Compound; System; Theory; Remark; Result
amorphous As2Se3; reaction As-As + HF → As-F + H-As of one molecule with one As-As bond, at one 2.46 Å bond picked as typical, with the attacked As bonded to 2 Se and 1 As, and the leaving As to 2 Se and 1 As at angles of 88° and 105° to the bond; r2SCAN on r2SCAN+rVV10 geometries; "barely checked against measurements; a learned potential made the glass; probably about 0.2 eV too low, to judge by coupled cluster on molecules; the highest of 2 saddles"; "transition-state energy (relative to the free gas and the empty glass) 1.66 eV; activation barrier (from the molecule's lowest state beside the bond) 1.96 eV"
hydrogenated amorphous silicon, with 10% H (modelled as H12Si108); reaction Si-H + HCl → Si-Cl + H2 of one molecule with one Si-H bond, at one 1.49 Å bond picked as typical, with the attacked Si bonded to 2 H and 2 Si, and the leaving H to 1 Si; r2SCAN+rVV10; "barely checked against measurements; a learned potential made the glass; some cells of the glass have a lower form; probably about 0.2 eV too low, to judge by coupled cluster on molecules"; transition-state energy (relative to the free gas and the empty glass) 1.58 eV